{"formula": "orthorhombic Mn5FeCo6", "sg": "Cmmm", "xc": "PET-OMat-S (machine-learned potential)", "shear modulus (Hill average) [GPa]": 95.96, "Young's modulus (Hill average) [GPa]": 235.9, "Poisson's ratio (Hill average)": 0.229, "longitudinal speed of sound in a polycrystal [km/s]": 5.795, "transverse speed of sound in a polycrystal [km/s]": 3.434, "elastic Debye temperature [K]": 499.7}
{"formula": "rhombohedral Ge5Si", "sg": "R32", "case": "neutral vacant silicon site, germanium-rich, 48 atoms/cell", "xc": "HSE06", "remark": "doubtful: it includes the strain energy of another functional's geometry", "formation energy [eV]": 3.45}
{"formula": "Cd3ZnS3Te", "sg": "P3m1", "xc": "GGA-PBEsol", "shear modulus (Hill average) [GPa]": 16.18, "Young's modulus (Hill average) [GPa]": 44.25, "elastic constant C11 [GPa]": 75.56, "elastic constant C12 [GPa]": 44.70, "elastic constant C13 [GPa]": 40.45, "elastic constant C33 [GPa]": 101.9}
{"formula": "fergusonite LaNbO4", "case": "lutetium atom occupying a lanthanum lattice site, 1 in every 4 substituted", "xc": "GGA-PBEsol", "remark": "doubtful: the cell's symmetry or starting geometry may have kept it from a lower structure", "lattice constant a [Å]": 7.460, "lattice constant b [Å]": 11.29, "lattice constant c [Å]": 5.278, "change in volume per atom [%]": -2.651}
{"formula": "Ni3AuInBi", "sg": "P3m1", "case": "Hg substituting for In, 1 in 6", "xc": "PET-OMAD-S (machine-learned potential)", "substitution energy [eV]": 0.49}
{"formula": "CrCo5", "sg": "Amm2", "case": "(010) surface, 3.7 Å film", "xc": "MACE-MPA-0 (machine-learned potential)", "surface energy [J/m2]": 2.60}
{"formula": "Ti2NbWCu2", "sg": "P4mm", "xc": "LDA", "remark": "doubtful: it includes the strain energy of another functional's geometry", "energy of mixing from TiWCu and TiNbCu in the P4/nmm structure [meV/atom]": 1.004}
{"formula": "(001)-oriented orthorhombic CsHg2GaTe4 surface", "sg": "I222", "case": "18.9-Å-thick slab", "xc": "HSEsol", "calculated band gap [eV]": 2.08}
{"formula": "(111)-oriented cubic La6In2N surface", "sg": "Fm-3m", "case": "17.5-Å-thick slab", "xc": "HISS", "work function [eV]": 3.08}
{"formula": "(010)-oriented monoclinic MnOF2 surface", "sg": "P2_1/c", "case": "7.4-Å-thick slab", "xc": "GGA-PBEsol", "net magnetic moment [μB/atom]": 1.00}
{"formula": "Sr2SnO2S2", "sg": "C2/m", "case": "(010) surface, 9.5 Å film", "xc": "r²SCAN", "surface energy [J/m2]": 0.86}
{"formula": "(110)-oriented tetragonal Mo4Cr surface", "sg": "I4/m", "case": "9.7-Å-thick slab", "xc": "GGA-PBEsol", "work function [eV]": 4.11}
{"formula": "trigonal Cs2NaMnH6", "sg": "P-3m1", "xc": "sX-LDA", "largest spin moment on one atom [μB]": 2.685}
{"formula": "tetragonal Ti8CO4", "sg": "P-4m2", "case": "nitrogen atom occupying an oxygen lattice site (site 2 of 3), 1 in every 8 substituted", "xc": "r²SCAN", "density of states within about 0.4 eV of the Fermi level [states/eV per atom]": 0.633}
{"formula": "(010)-oriented orthorhombic NbRu3Ni2Al4 surface", "sg": "Amm2", "case": "8.4-Å-thick slab", "xc": "optB86b-vdW", "work function [eV]": 4.98}
{"formula": "tetragonal CaSiN2", "sg": "I-42d", "xc": "PET-OMat-S (machine-learned potential)", "elastic constant C44 [GPa]": 104.1, "Poisson's ratio (Hill average)": 0.285, "longitudinal speed of sound in a polycrystal [km/s]": 8.304, "transverse speed of sound in a polycrystal [km/s]": 4.550, "elastic Debye temperature [K]": 654.0}
{"formula": "ZnAl5S8", "sg": "I-4m2", "case": "neutral Zn-on-S antisite (next to 3 Al and 1 Zn), 28-atom cell", "xc": "vdW-DF2", "density of states within about 0.4 eV of the Fermi level [states/eV per atom]": 0.182}
{"formula": "tetragonal PdAu2In", "sg": "I-4m2", "case": "neutral vacant indium site, calculated in a cell of 32 atoms", "xc": "r²SCAN", "density of states within about 0.4 eV of the Fermi level [states/eV per atom]": 0.324}
{"formula": "Ta2Nb2C3", "case": "(11-20) film, about 8 Å thick (on the ordered crystal's own axes)", "xc": "GGA-PBEsol", "work function [eV]": 3.86}
{"formula": "RuPt4", "sg": "I4/m", "case": "neutral Pt vacancy, 30-atom cell, Pt-rich", "xc": "SevenNet-l3i5 (machine-learned potential)", "formation energy [eV]": 0.97}
{"formula": "(001)-oriented tetragonal TaRu2 surface", "sg": "I4_1/amd", "case": "6.0-Å-thick slab", "xc": "r²SCAN", "surface energy [J/m2]": 2.92}
{"formula": "hexagonal Cu3Sn", "sg": "P6_3/mmc", "case": "tungsten atom occupying a tin lattice site, x_W = 16.7%", "xc": "optB86b-vdW", "density of states within about 0.4 eV of the Fermi level [states/eV per atom]": 0.368}
{"formula": "trigonal SrSnTeO6", "sg": "P312", "case": "indium atom occupying a tin lattice site, 1 in every 6 substituted", "xc": "PBEsol+D3(BJ)", "remark": "doubtful: it includes the strain energy of another functional's geometry", "substitution energy [eV]": 2.63}
{"formula": "Ti6GeSi2", "sg": "P-62m", "case": "(10-10) surface, 17.8 Å film", "xc": "r²SCAN", "work function [eV]": 3.97}